DFT results

SrGd2Al2O7 (#139) was studied in r²SCAN, where its largest spin moment on one atom equals 6.920 μB.